First-principles data

crystal & space group & case & functional & remark & result \\
\hline
ReW$_3$S$_8$ & P-6m2 & - & r2SCAN & - & density of states within about 0.4 eV of the Fermi energy 0.265 states/eV per atom \\
CdAlPTe & R3m, no. 160 & - & r2SCAN & - & orientationally averaged effective hole mass (harmonic average) 0.285 m_e; G$_{VRH}$ 27.89 GPa; VRH Young's modulus 72.40 GPa; C11 98.46 GPa; C12 36.03 GPa \\
Sc$_4$TiCd$_5$ & P4/mmm, no. 123 & - & PET-OMat-S (machine-learned potential) & - & volume per atom 22 Å^3/atom \\
Zr$_3$Ti$_2$Si$_3$ & Cmcm, no. 63 & - & PET-OMat-S (machine-learned potential) & - & bulk modulus B 127 GPa \\
NiCo2HfO6 & R3 & +2.4% biaxial strain in the (0001) plane & HSE06 & - & total magnetic moment per atom 0.2 Bohr magnetons per atom \\
Ga$_4$Al$_4$P$_5$As$_3$ & Pmm2, no. 25 & P = 4 GPa & PBEsol & - & onset of the high-absorption region (α ≥ 10/μm) 2.701 eV; R(589 nm) 33.22 %; refractive index at 589 nm 3.719; k at 589 nm 0.072; refractive index at 193 nm 1.314; k at 193 nm 2.875 \\
BiSb$_7$O$_{12}$ & P1, no. 1 & - & rev-vdW-DF2 & - & volume per atom 16 Å^3/atom \\
InAlO$_3$ & R3c, no. 161 & biaxial ε$_∥$ = -1.5%, (0001) plane & PBEsol & - & min. optical phonon freq. at Γ (imag. as negative) 148.8 cm^-1; ε$_∞$ (isotropic average) 4.191; polarization-averaged long-wavelength refractive index 2.047; n$_e$ − n$_o$ -0.058 \\
Ti2MnCdC & P4/mmm & - & SevenNet-l3i5 (machine-learned potential) & - & C44 53.89 GPa; maximum phonon frequency at Γ (simulation cell) 857.6 cm^-1; Voigt-Reuss-Hill Poisson ratio ν$_{VRH}$ 0.338; longitudinal acoustic velocity (polycrystalline average) 5.740 km/s; polycrystalline shear wave velocity 2.843 km/s; θ$_D$ from elastic constants 393.9 K \\
GeBr$_2$ & P$\bar{3}$m1, no. 164 & - & vdW-DF-C09 & - & calculated lowest direct band-gap energy E$_{dir}$ 2.058 eV \\
Pd2FeCo & Imm2 & on the lattice of Mn2FeCo & SOGGA & - & density of states within about 0.2 eV of the Fermi energy 1.045 states/eV per atom; mean carrier speed at the Fermi energy 2.334 10⁵ m/s; spin polarization near the Fermi level -37.57 %; maximum local spin moment 2.641 Bohr magnetons \\
RuBi2O6 & C2/m & -0.8% biaxial strain in the (100) plane & SevenNet-0 (machine-learned potential) & - & volume per atom 14 Å^3/atom \\
B2 MnPd & Pm-3m & -3% biaxial strain in the (111) plane & r2SCAN & not the ground state & total magnetic moment per atom 2.3 Bohr magnetons per atom \\
Pb$_7$S$_5$Se$_2$ & C2/m, no. 12 & - & SCAN+rVV10 & doubtful: it includes the strain energy of another functional's geometry & E$_{form}$ -0.6 eV per atom \\
Y$_3$PdNiCuSi$_3$ & P$\bar{6}$, no. 174 & biaxial ε$_∥$ = -1.2%, (0001) plane & LDA & - & calculated energy band gap 0.0 eV \\
FeCo$_2$PdNi$_4$ & P$\bar{4}$m2, no. 115 & - & PBEsol & - & E$_{form}$ 0.0 eV per atom \\